gas-phase reaction FeCl2 → FeCl + Cl
functional: a collision-limit estimate on CCSD(T)//PBE0-D3(BJ)
remark: not checked against measurements; a ground state's spin is unsure; a large T1 diagnostic
log10 of an upper bound on the high-pressure rate constant in s⁻¹ at 200 °C: -37.6
log10 of an upper bound on the high-pressure rate constant in s⁻¹ at 300 °C: -28.2
log10 of an upper bound on the high-pressure rate constant in s⁻¹ at 400 °C: -21.5

beta-gallium oxide, complex formed by a native O interstitial and Si substituting for Ga, charge 0, spin 1/2, on the Ga site with 4 O at a mean 1.84 Å, about C1 symmetry, nucleus: Ga with 6 O at 1.93 to 2.10 Å, 2.49 Å from the atom with the most spin
functional: HSE06
remark: this charge is never the stable one; the isotropic part lacks core polarization
⁶⁹Ga principal hyperfine coupling constant (smallest in magnitude): -35.1 MHz
⁶⁹Ga A-tensor eigenvalue of intermediate magnitude: -36.0 MHz
⁶⁹Ga A-tensor eigenvalue of largest magnitude: -39.9 MHz

Zr4Al3 in No. 191, zirconium antisite on the aluminum site paired with aluminum interstitial, minimum-energy arrangement from the configurations searched
functional: RPBE + dilute-defect thermodynamics with r2SCAN vibrations
remark: not checked against measurements
log10 of the equilibrium defect concentration per lattice site at 400 °C in the stoichiometric crystal: -30.3
log₁₀ of the thermal-equilibrium defect concentration per lattice site at 400 °C for an 0.2 at.% Al excess: -33.3
log₁₀ of the thermal-equilibrium defect concentration per lattice site at 400 °C for an 0.2 at.% Zr excess: -27.3

decomposition of chemisorbed or physisorbed CH3NC to surface-bound CH2NC and H on Al/Rh-terminated RhAl(110)
functional: rev-vdW-DF2
remark: not checked against measurements
reaction energy for separately adsorbed reactants and products: 0.62 eV

4H-silicon carbide in No. 186, Mo substituting for C, at the 2b Wyckoff position with 4 Si nearest neighbours, average distance 1.88 Å
functional: HSE06
most positive thermodynamically stable charge state: 3 e
lowest stable charge state: -1 e

amorphous InGaZnO4 quenched at 3 K/ps, O atom (bonded to 1 In, 1 Ga and 2 Zn; to 1 In, 1 Ga and 1 Zn without the defect; 3.96 Å from the defect) at interstitial H (charge -1; as H on metal; nearest metals Zn at 1.7 Å, Zn at 1.9 Å, In at 2.2 Å, Ga at 2.7 Å and Ga at 3.1 Å)
functional: HSE06 on r2SCAN geometries
remark: such values missed their lab check; a learned potential made the glass; usually not the lowest form at this charge; includes a lasting rearrangement of the glass
C_Q(¹⁷O): -2.79 MHz

Cu-Cu contact between fcc (111) faces with interfacial N at 12 at/nm², listed bottom first, close-packed rows parallel across the junction, the two leads twinned
functional: r2SCAN + Landauer transport
remark: this method missed its lab check on sharp joins of pure metals; an idealized interface; a lower structure may exist
specific resistance: 3.41 fΩ m²
average reflection probability R: 79.2 %
Landauer conductance divided by cross-sectional area: 0.2323 ×10¹⁵ S/m²

MoS2 monolayer with O on 2.9 S sites per nm², periodic surface cell, 1.40 nm² in area
functional: HSE06//r2SCAN+rVV10
VBM position of the slab on the absolute vacuum scale: -6.38 eV
LUMO level of the slab relative to vacuum: -4.71 eV

bare Ru(0001), reaction HfCp(NMe2)3 → C11H22HfN3* + H* (by C-H scission; HfCp(NMe2)3 = (cyclopentadienyl)tris(dimethylamido)hafnium) at a full inhibitor layer of ethanethiol (bound by EtSH → C2H5S* + ½ H2; 6.3 per nm²), 1.57 nm² cell
functional: rev-vdW-DF2//r2SCAN+rVV10
remark: not checked against measurements; a product has no bond to the surface, and might desorb
reaction energy with the products still adsorbed, referenced to the separated reactants: 0.83 eV

C on O's site in a stack of amorphous Al2O3 between TaN(001) electrodes with 4.8 more O per nm², interface #1, 2.1 Å from the electrode's outermost atomic layer, first shell of 2 Al and 1 Ta, 8.0×10¹³/cm²
functional: HSE06
remark: one site in one model; only its sign was checked against measurements
electron injection barrier shift (positive = EWF increase): 0.16 eV

aqueous oxidation of the Si-H bond of Si(OSiH3)2(SiH3)-H (a cluster model of silicon's native oxide) by HO2⁻, stepwise oxidative pathway, 1 M etchant, 3 added explicit waters
functional: PBE0-D3(BJ)/SMD//B3LYP-D4
remark: this method missed its lab check
ΔG(separated reactants → reactant complex) at 25 °C: 27.0 kJ mol⁻¹
ΔG(INT) vs. separated reactants (adduct, 25 °C): -3.1 kJ mol⁻¹
G(TS2) − G(separated reactants) for H–O bond making, Si–H and O–O bond breaking and H transfer at 25 °C: 37.4 kJ mol⁻¹
relative free energy of the product complex (PC) at 25 °C, with the sum of the isolated reactants set to zero: -463.4 kJ mol⁻¹

α-LiBi, J ∥ [100] on (001), single crystal, Fuchs-Sondheimer-type diffuse surfaces with p = 0
functional: r2SCAN + a Boltzmann size-effect model
remark: not checked against measurements; its bulk resistivity comes from a calculation that missed its lab check
electrical resistivity at T = 295 K for a square cross-section interconnect line with 5 nm width: 16.0 micro-ohm cm
electrical resistivity at T = 295 K for a square cross-section interconnect line with 10 nm width: 12.9 micro-ohm cm
electrical resistivity at T = 295 K for a square cross-section interconnect line with 20 nm width: 11.4 micro-ohm cm

Zn/Hf co-doped rocksalt AlN with 8.33% Zn and 8.33% Hf on the cation sites, stress-free, Al40Zn4Hf4N48 SQS supercell, one configuration
functional: HSE06 on r2SCAN+rVV10 geometries
remark: the same calculation in r2SCAN+rVV10 missed its lab check
E − E_wz: 283.2 meV per formula unit

AlN(0001) slab in which three of every four top aluminum atoms carry NH2 and the fourth carries NH3, tricarbonyl(2,3-dimethylbutadiene)ruthenium adsorbed, 1.00 nm² of surface per supercell
functional: r2SCAN+rVV10
remark: the polar slab has an unscreened field
d_min(O_molecule–H_surface): 2.50 Å
Q_Bader(adsorbate): -0.03 e

N/Ti-terminated TiN(100) with adsorbed TiH(NH)F
functional: r2SCAN+rVV10//rev-vdW-DF2
remark: the same calculation in rev-vdW-DF2 missed its lab check
energy of formation from Ti(s), HF(g), NH3(g) and H2(g): -3.51 eV

gaseous isocyanic acid (HNCO), O atom (bonded to C), isolated molecule
functional: HSE06 ΔSCF on r2SCAN+rVV10 geometries
oxygen 1s ionisation energy referred to the vacuum level and calibrated against one measured line: 540.29 eV
ΔBE(O 1s) vs. gas-phase H2O (reference O bonded to 2 H): 0.39 eV

rutile TiO2, (110) film clamped to the lattice of SnO2, space group Ima2, the ideal rutile cell's axes a ≤ b, single domain at 0 K and fixed strain
functional: LDA
remark: the same calculation in r2SCAN+rVV10 missed its lab check; the cell is polar, so this may be a frozen ferroelectric's response; undoped rutile TiO2 comes out much too soft
mean static dielectric constant ε_0: 71.0
out-of-plane static dielectric constant: 39.2
ε_a(0): 75.6
static dielectric constant along b: 75.6
static relative permittivity along the c axis: 61.8

Na adatom on freestanding 1H-MoS2 (monolayer) with one Mo atom substituted by Re
functional: HSE06+rVV10 on r2SCAN+rVV10 geometries
remark: the same calculation in r2SCAN+rVV10 missed its lab check
depth of the deepest binding site below the free-atom energy (positive if bound): 1.74 eV
saddle-point energy for permeation relative to the free atom: 5.31 eV
most favorable site energy, adatom on the perfect sheet as reference: -0.28 eV
transition-state energy for passing through the sheet, relative to an adatom on the pristine sheet: 6.78 eV

wurtzite AlN with 4.17% Mg and 4.17% Sn on the cation sublattice, zero pressure, one Al44Mg2Sn2N48 SQS, single-domain state
functional: LDA
remark: not checked against measurements
piezoelectric stress coefficient e33: 1.66 C/m2
piezoelectric stress coefficient e31: -0.67 C/m2
piezoelectric stress coefficient e15: -0.38 C/m2
thin-film piezoelectric stress constant e31,f (clamped): -1.20 C/m2

Si(111), with one H on each top Si atom, etch step (*Si)GeCl3 + Cl(g) → *Si• + GeCl4(g) (Cl• breaking the last Ge-Si back bond, from the Ge side), 1.15 nm² cell
functional: HSE06-D3(BJ)//r2SCAN+rVV10 with a ωB97M-V cluster correction
remark: not checked against measurements; its electronic state is in doubt; without the halogen atom's spin-orbit coupling
energy of reaction from the isolated reactants to the adsorbed products, without desorption: -1.14 eV

gaseous La(NH2), name: amidolanthanum
functional: CCSD(T)//ωB97X-D3(BJ)
remark: not checked against measurements; not a one-electron transition, so may not be a spectrum's first strong band
vertical IE: 5.49 eV

aqueous cleavage of the Si-P bond of SiH2(OH)-PH2 (a cluster model of phosphorus-doped silicon) by OH⁻, 3 additional explicit water molecules, 1 M etchant, associative mechanism
functional: PBE0-D3(BJ)/SMD//B3LYP-D4
remark: this method missed its lab check; the change with temperature is unreliable
log10 of the per-bond transition state theory rate in s⁻¹ at 80 °C in 1 M etchant: 4.1

m-hafnium oxide, Li at an interstitial site, charge 0, spin 1/2, about C1 symmetry, nucleus: Hf with 7 O at 2.03 to 2.25 Å, 3.65 Å from the atom with the most spin
functional: HSE06
remark: hardly checked against measurements for such a metal; this charge is never the stable one; the orbital term is left out, and may be large; the isotropic part lacks core polarization
Hf-177 isotropic HFCC: 9.59 MHz
axial part (A∥ − A_iso)/2 of the ¹⁷⁷Hf hyperfine tensor: -0.34 MHz

the reaction Ir(CO)3* + AlH3Cl* → IrH(CO)3* + AlH2Cl* on Ir(111)
functional: optB88-vdW//rev-vdW-DF2
remark: this method puts whole depositions too far uphill; a bond is so stretched that an adsorbate may be little more than its pieces
reaction energy for separately adsorbed reactants and products: 0.18 eV

LiPd in No. 187
functional: r2SCAN + Boltzmann transport
remark: this method missed its lab check
a-axis electron mean free path at 295 K, ρλ/ρ_ph: 39.2 nm
electron mean free path λ along c at 295 K, from the ρλ product and the phonon-limited resistivity: 36.5 nm
a-axis electron mean free path at 295 K (current-weighted average): 41.3 nm
current-weighted electron mean free path along the c axis at 295 K: 40.5 nm

MoCl5/t-MoSi2(112) (Si-terminated)
functional: optB88-vdW//rev-vdW-DF2
remark: the same calculation in rev-vdW-DF2 missed its lab check; some starts fell apart, so it may be short-lived
adsorption energy E_ads (negative = bound): -3.44 eV
formation energy relative to Mo(s), HCl(g) and H2(g): -4.47 eV

Mo(110) (clean surface), reaction MoCl5 → MoCl4* + Cl* at a full inhibitor layer of 2,2,6,6-tetramethyl-3,5-heptanedione (enol) (bound by Hthd → C11H19O2* + ½ H2; 1.3 per nm²), 1.54 nm² supercell, gas pressure 10 Pa
functional: transition-state theory on r2SCAN+rVV10
remark: not checked against measurements; an upper limit; other bonds change too; with estimated vibrations
log10 of the net turnover frequency in s⁻¹ at 250 °C, neglecting competing reactions: 4.1
log10 of the net turnover frequency in s⁻¹ at 400 °C, neglecting competing reactions: 4.1
log10 of the net turnover frequency in s⁻¹ at 550 °C, neglecting competing reactions: 4.0

O2 adsorbed on bare Pd(111), coverage 0.95 per nm², intact
functional: r2SCAN+rVV10
closest bonding distance of adsorbate O to surface Pd: 1.99 Å
largest change in O-O bond length on adsorption: 0.153 Å

α-cristobalite SiO2(101) with 4.9 Q³ silanols per nm², ordered monolayer of the aminosilane C8H21NSi (O-H* + R-SiMe2(NMe2) → O-SiMe2R* + HNMe2, R = butyl), surface density 2.45 molecules per nm², 2 in each cell
functional: r2SCAN+rVV10 on rev-vdW-DF2 geometries
remark: this kind of calculation missed its lab check; such changes were mostly too negative
coating-induced work function change Δφ from the vacuum level shift under flat-band conditions: -0.74 eV

O-vacancy complex with 2 N in place of 2 neighboring O, near the interface between amorphous HfO2 and the amorphous In3GaZn2O8 beneath it, 0.5 Å into the a-In3GaZn2O8 from interface 1
functional: HISS
remark: one site in one model; a metastable level in HSE06; the same calculation in HSE06 missed its lab check
trap energy E_T − E_V for the +1/0 transition, with respect to the a-In3GaZn2O8 valence band: 2.10 eV

amorphous In-Ga-Zn-O (In:Ga:Zn = 5:1:3), O atom (bonded to 3 In and 1 Zn at 1.95 to 2.33 Å), quenched structure 1, no defects
functional: r2SCAN with semicore states
remark: such values missed their lab check; a learned potential made the glass
C_Q(¹⁷O): -2.65 MHz

boron phosphide in No. 216, 30° Shockley partial dislocation, Burgers vector 1/6⟨112⟩, line along ⟨110⟩, glide plane (111), core structure: shuffle set, without the glide set's core column, dipole array with cores 15 Å apart
functional: r2SCAN
remark: not checked against measurements
d_min(B-P) at the P core: 1.91 Å
maximum B–P bond length at the P core: 2.04 Å